{"formula": "tungsten", "sg": "Im-3m, No. 229", "case": "jump of one solute Ru atom into a neighboring W vacancy, jump distance 2.74 Å, fractional displacement (0.5, 0.5, 0.5)", "xc": "RPBE", "remark": "not checked against measurements", "migration energy E_m [eV]": 1.18}
{"formula": "Mo", "sg": "Im-3m", "case": "jump of one solute Ru atom into a neighboring Mo vacancy, 2.73 Å jump with fractional vector 0.5, 0.5, 0.5", "xc": "DFT-r2SCAN", "remark": "not checked against measurements", "migration energy E_m [eV]": 1.14}
{"formula": "Ir", "sg": "Fm-3m", "case": "jump of one solute Cr atom into a neighboring Ir vacancy, 2.72 Å jump with fractional vector 0, 0.5, 0.5", "xc": "DFT-PBEsol", "remark": "not checked against measurements", "migration energy E_m [eV]": 1.96}
{"formula": "aluminum", "sg": "Fm-3m, No. 225", "case": "jump of one solute W atom into a neighboring Al vacancy, jump distance 2.83 Å, fractional displacement (0, 0.5, 0.5)", "xc": "RPBE", "remark": "not checked against measurements", "migration energy E_m [eV]": 2.06}
{"formula": "Au", "sg": "Fm-3m", "case": "jump of one solute Zr atom into a neighboring Au vacancy, 2.92 Å jump with fractional vector 0, 0.5, 0.5", "xc": "DFT-PBEsol", "remark": "not checked against measurements; may depend on the cell's size", "migration energy E_m [eV]": 1.10}
{"formula": "ruthenium metal", "sg": "P6_3/mmc, No. 194", "case": "jump of one solute Re atom into a neighboring Ru vacancy, jump distance 2.64 Å, fractional displacement (0.33, 0.67, 0.5)", "xc": "RPBE", "remark": "not checked against measurements", "migration energy E_m [eV]": 2.21}
{"formula": "W5Si3", "sg": "I4/mcm", "case": "jump of one host Si atom into a neighboring Si vacancy, 3.79 Å jump with fractional vector 0.33, -0.17, -0.25, from the 4a Si site to the 8h Si site", "xc": "DFT-r2SCAN", "remark": "not checked against measurements", "migration energy E_m [eV]": 5.04, "reverse migration barrier [eV]": 5.79}
{"formula": "Cu2Al3", "sg": "P-3m1", "case": "jump of one host Al atom into a neighboring Al vacancy, 2.8 Å jump with fractional vector 0.33, 0.67, 0.3, from the 2d Al site to an equivalent one", "xc": "DFT-PBEsol", "remark": "not checked against measurements", "migration energy E_m [eV]": 0.43}
{"formula": "copper dialuminide", "sg": "I4/mcm, No. 140", "case": "jump of one host Al atom into a neighboring Al vacancy, jump distance 3.07 Å, fractional displacement (-0.32, 0, -0.5)", "xc": "DFT-r2SCAN", "remark": "not checked against measurements", "migration energy E_m [eV]": 1.16}
{"formula": "elemental silver", "sg": "Fm-3m, No. 225", "case": "jump of one solute Al atom into a neighboring Ag vacancy, jump distance 2.9 Å, fractional displacement (0, 0.5, 0.5)", "xc": "DFT-r2SCAN", "remark": "not checked against measurements", "migration energy E_m [eV]": 0.46}
{"formula": "titanium disilicide", "sg": "Cmcm, No. 63", "case": "jump of one host Si atom into a neighboring Si vacancy, Si(4c) → Si(4c) jump between equivalent sites, d = 2.38 Å, fractional displacement (0, 0.12, 0.5), site with nearest neighbor Si at 2.38 Å", "xc": "DFT-PBEsol", "remark": "not checked against measurements", "migration energy E_m [eV]": 0.27}
{"formula": "Ni2Al3", "sg": "P-3m1, No. 164", "case": "jump of one host Al atom into a neighboring Al vacancy, Al(1a) → Al(2d) jump, d = 2.88 Å, fractional displacement (0.33, 0.67, -0.35)", "xc": "RPBE", "remark": "not checked against measurements", "migration energy E_m [eV]": 0.81, "reverse migration barrier [eV]": 0.91}
{"formula": "OsAl", "sg": "Pm-3m, No. 221", "case": "jump of one host Al atom into a neighboring Al vacancy, jump distance 3 Å, fractional displacement (1, 0, 0)", "xc": "DFT-r2SCAN", "remark": "not checked against measurements", "migration energy E_m [eV]": 2.60}
{"formula": "Al8Mo3", "sg": "C2/m, No. 12", "case": "jump of one host Al atom into a neighboring Al vacancy, jump of 2.68 Å on the aluminum sublattice, from 4i (shortest contact 2.68 Å, to Al) to 4i (shortest contact 2.68 Å, to Al), displacement (-0.05, -0.5, 0.18) in units of the cell vectors, β = 101°", "xc": "DFT-PBEsol", "remark": "not checked against measurements", "migration energy E_m [eV]": 0.26, "reverse migration barrier [eV]": 0.77}
{"formula": "hafnium monosilicide", "sg": "Pnma, No. 62", "case": "jump of one host Hf atom into a neighboring Hf vacancy, jump distance 3.38 Å, fractional displacement (0.15, 0.5, 0.5)", "xc": "DFT-PBEsol", "remark": "not checked against measurements", "migration energy E_m [eV]": 4.09}
{"formula": "Pt2Al3", "sg": "P-3m1, No. 164", "case": "jump of one host Pt atom into a neighboring Pt vacancy, jump distance 4.21 Å, fractional displacement (1, 1, 0)", "xc": "DFT-PBEsol", "remark": "not checked against measurements; the jump passes through an intermediate minimum", "migration energy E_m [eV]": 2.88}